{"compound": "RhAl", "space_group": "P3m1", "method": "DFT-PBEsol", "mean atomic volume [Å³/atom]": 14.2}
{"compound": "tetragonal WVC₂", "space_group": "P-4m2, tetragonal", "method": "DFT-PBE", "mean atomic volume [Å³/atom]": 12.3}